Calculated properties

## BaSiF6 (R-3), in the unit cell of SrSiF6
LDA results
remark: doubtful
electron band mass: 0.54 m₀

## Al6Nb (C2/m), -1.6% [001] uniaxial strain
HSE06 results
calculated band gap: 0.00 eV

## InV3 (P4/mmm), in the unit cell of Nb3In
PBEsol results
stiffness matrix element C13: 24.87 GPa
stiffness matrix element C33: 83.19 GPa
stiffness matrix element C44: 30.62 GPa
Poisson's ratio from the Hill-averaged bulk and shear moduli: 0.173
vL (polycrystal): 3.696 km/s
polycrystalline transverse sound velocity: 2.325 km/s

## Sn5SSe9 (P3m1)
r2SCAN results
calculated band gap: 0.91 eV

## CuCoBa2N (P4/mmm), in the unit cell of Ba2CoAuN
r2SCAN results
density of states within about 0.2 eV of the Fermi energy: 0.465 states/eV per atom
spin polarisation of the electronic states near the Fermi level: -6.03 %

## Li4SiGeS6 (Cm)
SOGGA results
cell volume per atom: 19.2 Å³ per atom

## Sn6AuPd (R-3)
PBEsol results
ΔEf: -0.17 eV atom⁻¹

## Ca3V2O7 (I4/mmm), on the lattice of Sr3V2O7
SOGGA11 results
magnetization M: 0.02 Bohr magnetons per atom

## TiAg2K2S4 (P1)
HSE06 results
calculated band gap: 1.19 eV

## CaPS3 (R-3)
DD-RSH-CAM results
calculated minimum direct energy gap: 4.569 eV

## FeTe (P6_3/mmc)
AM05 results
density of states within about 0.2 eV of the Fermi energy: 0.846 states/eV per atom
Fermi velocity averaged over the Fermi surface: 3.465 10⁵ m/s
spin polarisation of the electronic states near the Fermi level: -5.53 %
highest spin moment of any atom: 1.441 μB
experiment: FeTe (P4/nmm): ordered moment = 2.3 μB (for Fe, approximate)

## Al3PtIrMo3 (P3), P3 site ordering, fraction of unlike pairs = 58%
r2SCAN+rVV10 results
cell volume per atom: 15.0 Å³ per atom